Calculated properties

## cubic Fe4Ir4Mn4AlGa3 [P-43m]
HSE06 results
remark: doubtful
V/N: 14.1 Å^3/atom

## cubic Fr2TlAlF6 [Fm-3m], zinc replacing aluminum (Zn(Al)), 1-in-4 replacement
r2SCAN+D3(BJ) results
calculated widest band gap in the vicinity of the Fermi level: 5.200 eV
calculated gap between the highest occupied and lowest unoccupied levels: 0.000 eV

## monoclinic NbW2Mo8 [C2/m], neutral antisite niobium on the tungsten sublattice (Nb(W)), supercell size: 33 atoms
r2SCAN results
mean radial shift ⟨Δr⟩ of the defect's first neighbours (negative if inward): 0.018 Å
maximum host-atom displacement: 0.021 Å

## tetragonal NdVO4 [I4_1/amd], phosphorus replacing vanadium (P(V)), 1-in-6 replacement
HSE06 results
total spin moment ms of the cell: 18 μB
max. atomic spin moment ms: 2.900 μB

## cubic Y2Ir6B [Fm-3m]
r2SCAN results
compression modulus: 239 GPa

## monoclinic LiAuS2 [C2/m], (100) surface plane, film thickness 13.4 Å
BEEF-vdW results
electron affinity: 5.86 eV

## tetragonal LaAgGa2Al [I-4m2]
PBEsol results
V/N: 19.9 Å^3/atom

## tetragonal KLi2NiO2 [I4/mmm]
HISS results
remark: doubtful
calculated bandgap: 4.19 eV

## tetragonal WCo3Al2 [P4/mmm]
optB88-vdW results
remark: doubtful: it includes the strain energy of another functional's geometry
E_f: -0.37 eV atom⁻¹

## orthorhombic Ti3ZnAl [Cmcm]
r2SCAN results
V/N: 16.0 Å^3/atom

## tetragonal Sr2Rh3CuGa4 [P-4m2]
r2SCAN results
cell length a: 4.299 Å
unit cell dimension c: 10.24 Å

## trigonal RuCo3 [P-3m1], (10-10) surface plane, film thickness 6.7 Å
PBEsol results
surface energy per unit area: 2.64 J/m^2